First-principles data

We ran HSE06 on ordered BaSi0.75Ge0.25N2 (#81) (remark: doubtful: the cell and its end members may not have kept one structure) and found that its energy of mixing from BaSiN2 and BaGeN2 in the I-42d structure is 10.79 meV/atom.